First-principles data

* gaseous HNMe2, name: dimethylamine: PBE0-D3(BJ)//ωB97X-D3(BJ) vertical ionization energy 8.78 eV, adiabatic ionization energy 8.04 eV
* reaction Pt(MeCp)(CH3)* → Pt(MeCp)* + CH3* on Pt(111): harmonic transition-state theory on rev-vdW-DF2 (remark: this method missed its lab check on barriers) log10 of the forward rate constant in s⁻¹ (200 °C) 6.9, log10 of the forward rate constant in s⁻¹ (300 °C) 8.0, log10 of the forward rate constant in s⁻¹ (400 °C) 8.7, log10 of the backward rate constant in s⁻¹ (300 °C, per site at unit coverages) 6.0
* OH-terminated amorphous Al$_2$O$_3$ (7.2 OH nm⁻²), surface O atom (bonded to Al, and to C of the adsorbate; accepting an H bond from O; 0.7 Å below the adsorbate-free surface's top heavy atom) beside reacted MeCHO (bonded to the surface, from which H2O came loose), 0.90 nm⁻² coverage: HSE06 ΔSCF on r²SCAN+rVV10 geometries (remark: one small patch, and a learned potential made the glass; the surface is metastable, as it has a lower form; other products may be lower) core-level O 1s binding energy (from the vacuum level of the adsorbate-free surface, calibrated to one measured line) 536.38 eV, core-level O 1s binding-energy shift (relative to the substrate's own line) 0.39 eV
* SiO$_2$ (space group P3$_1$21), trigonal α-quartz lattice, stretched along [2$\bar{1}$$\bar{1}$0], other strains unconstrained: RPBE true tensile stress (at 6.2% tensile strain) 7.49 GPa, true tensile stress (at 7.5% tensile strain) 9.24 GPa, true tensile stress (at 10% tensile strain) 12.8 GPa, true tensile stress (at 12.5% tensile strain) 16.4 GPa, true tensile stress (at 15% tensile strain) 20.0 GPa, true tensile stress (at 17.5% tensile strain) 23.8 GPa
* fluorine-on-oxygen substitutional defect in amorphous indium-gallium-zinc oxide (In:Ga:Zn molar ratio of 5:1:3), charge -1, as a fluoride ion, with two electrons trapped near it, with F bonded to Zn at 2.20 Å, In at 2.21 Å, In at 2.51 Å: r2SCAN meta-GGA (remark: a learned potential made the glass; in a larger cell the conduction band may take its electrons) highest harmonic wavenumber of the defect's atoms, with the host held 304 cm-1, Bader charge of that F -0.81 e
* Rh(EtCp)(cod) adsorbed on Rh(111), cod: 1,5-cyclooctadiene: detailed balance with unit sticking on optB88-vdW//rev-vdW-DF2 (remark: the same calculation in rev-vdW-DF2 missed its lab check on binding energies) log10 of the desorption rate constant in s⁻¹ (200 °C) 0.5, log10 of the desorption rate constant in s⁻¹ (300 °C) 3.5, log10 of the desorption rate constant in s⁻¹ (400 °C) 5.5
* β-Ga2O3 (C2/m) with Zr on 4.17% of the Ga sites (1.6×10²¹ cm⁻³), periodic array of neutral dopants, site beside 6 O, at the undoped r2SCAN lattice, site symmetry m, no spin-orbit coupling: LAK on r²SCAN geometries (remark: not checked against measurements) Fermi level above the conduction band edge (undoped host with as many electrons in jellium) 1.343 eV
* scandium-doped Hf$_{0.5}$Zr$_{0.5}$O$_2$ in the polar Pca2_1 phase, Sc on 6.25% of cation sites with compensating V_O on 1.56% of O sites, film orientation (111), biaxial strain +1%, one Hf$_{15}$Zr$_{15}$Sc$_2$O$_{63}$ SQS, switching path: uniform, polar ↔ spacer layer swap: DFT (PBEsol) (remark: not checked against measurements) switching barrier 43.4 meV per formula unit, energy of the reversed state relative to the start, with the dopants left in place 9.6 meV per formula unit, spontaneous polarization (half the charge switched along c) 48.1 μC/cm²
* Bi_Ti in a-Ti$_{42}$C$_{17}$N$_{41}$, unweighted average over sites: r2SCAN meta-GGA (remark: not checked against measurements; a learned potential made the glass) substitution energy (against bulk Bi and bulk Ti) 7.12 eV
* SiH4 adsorbed on Mo(110) precovered with 10.7 O per nm², 1.12 nm² cell: r²SCAN+rVV10//rev-vdW-DF2 (remark: the same calculation in rev-vdW-DF2 missed its lab check on clean surfaces; an adsorbed state may be short-lived; it may split as it lands; the layer has a lower arrangement that the search missed; it binds differently on the clean surface) change in adsorption energy from the clean surface (positive if weaker) 1.99 eV
* gas-phase dissociative ionization e⁻ + Fe(dmbd)(CO)2 → Fe(CO)2 + dmbd⁺ + 2 e⁻, dmbd: 2,3-dimethylbutadiene: r²SCAN-D4//ωB97X-D3(BJ) (remark: not checked against measurements; a ground state's spin is unsure) thermochemical threshold energy at 0 K 10.83 eV
* wurtzite GaN (space group P63mc), interstitial Rh, in its lowest form at each charge: HSE06 hybrid DFT (remark: not checked against measurements) relaxation volume (charge -1, Fermi level at the valence band top) 21.6 Å³, relaxation volume (charge -1, Fermi level at the conduction band bottom) 15.5 Å³, slope of the formation energy with tensile biaxial strain in the (001) plane (charge -1, Fermi level at the valence band top) -429 meV/%, slope of the formation energy with tensile strain under uniaxial stress along [100] (charge -1, Fermi level at the valence band top, minimum over orientations) -179 meV/%, slope of the formation energy with tensile strain under uniaxial stress along [100] (charge -1, Fermi level at the valence band top, maximum over orientations) -80 meV/%
* the reaction AlH2(N(CH3)2)* → AlH2* + N(CH3)2* on Al/Ir-terminated IrAl(110): rev-vdW-DF2 (remark: this method missed its lab check; a bond is so stretched that an adsorbate may be little more than its pieces) activation barrier from the adsorbed reactant 0.98 eV
* non-crystalline In–Ga–Zn oxide with [In]:[Ga]:[Zn] = 1:1:2, In atom (neighbours O at 2.09, 2.16, 2.18, 2.24 and 2.34 Å; H at 2.20 Å; nearest metal Zn at 2.91 Å; 2.09 Å from the defect) at an O vacancy holding one H (charge 0; as H on metal; the missing O was bonded to 1 In, 1 Ga and 2 Zn; nearest metals Zn at 1.9 Å, Ga at 2.0 Å, In at 2.1 Å, Zn at 2.3 Å and Zn at 3.4 Å): HSE06 on r²SCAN geometries (remark: not checked against measurements; a learned potential made the glass; it may ionize in a larger cell; this method's Ga and In couplings were 30 to 70% too small in two measured radicals; the isotropic part lacks core polarization; this form is never the stable one in HSE06) isotropic ¹¹⁵In hyperfine coupling 91.0 MHz, principal ¹¹⁵In hyperfine value (smallest in size) 88.0 MHz, principal ¹¹⁵In hyperfine value (middle in size) 89.0 MHz, principal ¹¹⁵In hyperfine value (largest in size) 96.0 MHz
* gas-phase reaction MoOBr3 → MoBr3 + O: optB88-vdW//PBE0-D3(BJ) (remark: not checked against measurements) reaction enthalpy at 298 K 662.9 kJ/mol
* a-InGaO (In:Ga = 3:1), O atom (bonded to 3 In; to 4 In without the defect; 3.24 Å from the defect) at an O vacancy holding one H (charge -1; as H on metal; the missing O was bonded to 3 In and 1 Ga; nearest metals Ga at 1.3 Å, In at 1.7 Å, In at 2.6 Å, In at 2.6 Å and In at 3.7 Å): HSE06 on r²SCAN geometries (remark: such values missed their lab check; a learned potential made the glass; metals trap two of the electrons, and in HSE06 such forms are almost never as stable as charge +1) quadrupole coupling C_Q of ¹⁷O 5.72 MHz